β-SiC, Pt$_{\mathrm{Si}}$, M$_{tot}$ = 2 μ_B at q = 0, M$_{tot}$ = 3 μ_B at q = -1
functional: DD-r2SCAN
remark: the spin is unsure
acceptor level (0/-) above E$_v$: 1.84 eV
acceptor level (0/-) below E$_c$: 0.76 eV

baddeleyite-type HfO$_2$, nearest-neighbor V$_{\mathrm{Hf}}$–H$_{\mathrm{i}}$ pair, total magnetization (μB): 0 for q = -1, 1 for q = -2, metastable minimum for q = -2
functional: DD-r2SCAN
remark: one charge is never the lowest (negative U)
double acceptor level (-/2-) above E$_v$: 2.27 eV
double acceptor level (-/2-) below E$_c$: 4.31 eV